DFT results

We ran HSE06 hybrid DFT on C16H14N4S2 (Pc, no. 7) and found that its theoretical direct gap Eg^dir is 4.14 eV and its theoretical band gap with SOC is 3.94 eV.

When Ag2ScZr2S6 (P-31m, no. 162) is calculated with r2SCAN meta-GGA, the ε2 at 0.5 eV excluding the intraband (Drude) term is 4.4, the ε2 at 0.75 eV excluding the intraband (Drude) term is 1.1, the ε2 at 1 eV excluding the intraband (Drude) term is 0.34, the ε2 at 1.25 eV excluding the intraband (Drude) term is 0.13, the ε2 at 1.5 eV excluding the intraband (Drude) term is 0.39 and the ε2 at 2 eV excluding the intraband (Drude) term is 2.9.

When CrB-type ThIr is calculated with r2SCAN meta-GGA, the shear modulus is 21.3 GPa, the tensile modulus is 60.9 GPa, the Poisson's ratio is 0.43, the crystallographic density Dx is 15 g cm⁻³, the bulk modulus is 136 GPa and the universal anisotropy index (5G_V/GR + KV/KR − 6) is 12.

When KCuCoCl5 (C2/c, no. 15) is calculated with r2SCAN+U+rVV10, the volume per atom is 24.1 Å³ per atom.

When CaYGa3 (Cmcm, no. 63) is calculated with r2SCAN meta-GGA, the elastic stiffness C11 is 88.2 GPa, the elastic stiffness C12 is 29.6 GPa, the elastic stiffness C13 is 30.0 GPa, the elastic stiffness C22 is 118 GPa, the elastic stiffness C23 is 34.6 GPa and the elastic stiffness C33 is 150 GPa.

We ran HSE06 hybrid DFT on C11H12Cl2N2OS2 (P-1) and found that its theoretical band gap Eg is 3.96 eV.

When the 193Ir nuclear gamma resonance (NGR) spectrum of Ti6IrSn (Pm-3, no. 200) is calculated with r2SCAN meta-GGA, the isomer shift (IS) at the Ir site relative to Ir metal is 1.71 mm/s.

When Rb4Np3HfS8 (R-3m, no. 166) is calculated with r2SCAN+rVV10, the net magnetic moment μ is 0.00 μ_B/atom.

We ran HSE06 hybrid DFT on Hg2Mn3O8 (C2/m, no. 12) and found that its max abs(m) in Mn atomic spheres is 2.69 μB.

When SmCrGe3 (P6_3/mmc, no. 194) is calculated with r2SCAN meta-GGA (remark: metallic, and in good metals electrons carry most of the heat), the Pugh ratio (K/G) is 1.65, the longitudinal sound velocity is 4.55 km/s, the shear sound velocity is 2.63 km/s, the vm is 2.92 km/s, the TD is 327 K and the minimum lattice thermal conductivity κ_min is 0.77 W/(m K).

We ran r2SCAN+rVV10 on CdSb6S8I4 (P-1, no. 2) and found that its first-order pressure coefficient of the electronic gap is -49.6 meV/GPa, its theoretical dE_g/d ln V is 1.04 eV, its theoretical logarithmic volume derivative of the minimum direct bandgap is 0.63 eV and its bulk modulus is 21.0 GPa.

We ran r2SCAN meta-GGA on La2Cu3SnGe4 (P-4m2, no. 115) and found that its volume per atom is 19.7 Å³ per atom.